1. SrBi2O6 (P-31m), (11-20) surface, 5.6 Å film: r²SCAN surface formation energy 0.99 J m⁻²
2. ZrTaSi (I4/mmm), (001) surface, 21.9 Å film: GGA-PBEsol surface formation energy 2.00 J m⁻²
3. AuAgIn(100) (I4mm), 10.7 Å slab: SevenNet-l3i5 (machine-learned potential) surface formation energy 0.62 J m⁻²
4. CaRuCuSi$_{2}$(100) (I$\bar{4}$m2), 6.0 Å slab: PET-MAD-S 1.6 (machine-learned potential) surface formation energy 1.54 J m⁻²
5. GaAl$_{5}$(11$\bar{2}$0) (P$\bar{6}$m2), 8.5 Å slab: HSE (remark: doubtful: it includes the strain energy of another functional's geometry) surface formation energy 0.84 J m⁻²
6. RbHgBiBr6 (P312), (11-20) surface, 14.6 Å film: GGA-PBEsol (remark: doubtful: the cells may differ in a second way, such as a distortion that only some of them made, so their differences needn't come from the stated change) surface formation energy 0.09 J m⁻²
7. CaLa2Zn (P4mm), (110) surface, 5.2 Å film: r2SCAN+SOC surface formation energy 0.66 J m⁻²
8. W$_{5}$Ir$_{4}$Ni(110) (P4/mmm), 5.8 Å slab: GGA-PBEsol surface formation energy 3.72 J m⁻²
9. Zr$_{4}$RuRh(101) (P4/mmm), 9.4 Å slab: r2SCAN+SOC (remark: doubtful: it includes the strain energy of another functional's geometry) surface formation energy 2.04 J m⁻²
10. Nb$_{5}$Fe(100) (Cmmm), 9.1 Å slab: r²SCAN (remark: doubtful: it includes the strain energy of another functional's geometry) surface formation energy 2.21 J m⁻²
11. Fe$_{2}$CoPt$_{2}$Ni(110) (P4mm), 3.7 Å slab: r²SCAN surface formation energy 2.18 J m⁻²
12. MgZrIrIn (F-43m), (110) surface, 4.6 Å film: MACE-MPA-0 (machine-learned potential) surface formation energy 1.02 J m⁻²
13. CdSnWO6 (P42nm), (100) surface, 9.7 Å film: HISS (remark: doubtful: it includes the strain energy of another functional's geometry) surface formation energy 0.92 J m⁻²
14. GdPdSb(10$\bar{1}$0) (P6$_{3}$mc), 11.8 Å slab: MACE-MPA-0 (machine-learned potential) surface formation energy 1.12 J m⁻²
15. ZrPdGe(001) (Pnma), 3.8 Å slab: HSE (remark: doubtful: it includes the strain energy of another functional's geometry) surface formation energy 2.09 J m⁻²
16. ZnSnBi2 (I-42d), (110) surface, 4.6 Å film: GGA-PBEsol surface formation energy 0.37 J m⁻²
17. Ga$_{2}$AlAs$_{3}$(100) (C2), 6.0 Å slab: r²SCAN surface formation energy 0.85 J m⁻²
18. ZrNiCuAl(110) (F$\bar{4}$3m), 6.5 Å slab: EAM (force field) surface formation energy 1.66 J m⁻²
19. W5Mo3 (R32), (10-10) surface, 10.2 Å film: EAM (force field) surface formation energy 2.50 J m⁻²
20. Hf$_{3}$MnIr$_{2}$(110) (P4/mmm), 6.9 Å slab: GGA-PBEsol surface formation energy 2.11 J m⁻²
21. Zr$_{4}$N$_{3}$(100) (I4/mmm), 11.4 Å slab: HSEsol (remark: doubtful: it includes the strain energy of another functional's geometry) surface formation energy 1.75 J m⁻²
22. Zr2Pt2Ga (C2/c), (010) surface, 5.6 Å film: vdW-DF2 (remark: doubtful: it includes the strain energy of another functional's geometry) surface formation energy 1.20 J m⁻²
23. NiCu$_{4}$Al$_{5}$(101) (P4/mmm), 11.6 Å slab: r²SCAN surface formation energy 1.60 J m⁻²
24. La$_{5}$In$_{3}$(101) (I4/mcm), 13.8 Å slab: GGA-PBEsol surface formation energy 0.88 J m⁻²
25. rock-salt AmP(110), 11.9 Å slab: HSE (remark: doubtful: it includes the strain energy of another functional's geometry) surface formation energy 0.66 J m⁻²
26. Y2Rh2Au (P4/mbm), (100) surface, 10.7 Å film: WC (remark: doubtful: it includes the strain energy of another functional's geometry) surface formation energy 1.63 J m⁻²
27. RuCoGaGe(110) (F$\bar{4}$3m), 10.4 Å slab: r2SCAN+rVV10 surface formation energy 1.47 J m⁻²
28. YGa$_{3}$Al$_{2}$(11$\bar{2}$0) (P$\bar{3}$m1), 4.5 Å slab: MACE-MPA-0 (machine-learned potential) surface formation energy 0.77 J m⁻²
29. TlNi$_{3}$O$_{6}$(010) (C2/m), 4.2 Å slab: HSE (remark: doubtful: it includes the strain energy of another functional's geometry) surface formation energy 1.15 J m⁻²
30. BeCd3S4 (I-42m), (100) surface, 14.0 Å film: DFT-LDA (remark: doubtful: it includes the strain energy of another functional's geometry) surface formation energy 1.34 J m⁻²
31. YHf$_{2}$Zr$_{3}$N$_{6}$(100) (C2/m), 6.9 Å slab: r²SCAN surface formation energy 1.68 J m⁻²
32. MgYAl (P-62m), (10-10) surface, 6.3 Å film: PET-OMAD-S (machine-learned potential) surface formation energy 1.30 J m⁻²